Formula; Case; Method; Remark; Theoretical band centre of the minority-spin Tl p impurity band in the band gap above the VBM [eV]; Theoretical E − EV at the bottom of the minority-spin Tl p gap level [eV]; Theoretical highest energy of the minority-spin Tl p-like gap state above the top of the valence band [eV]; Filling of the minority-spin Tl p level in the gap [%]; Tl projection of the minority-spin Tl p-like in-gap band [%]
Tl-substituted diamond (Fd-3m, Tl/(Tl+C) = 1.56%, Tl content 2.8×10²¹ cm⁻³); without spin-orbit coupling, periodic arrangement of neutral dopant atoms, undoped bulk r2SCAN cell dimensions; r2SCAN; "not checked against measurements; the valence band edge is ill-defined"; 1.03; 0.58; 1.32; 77; 27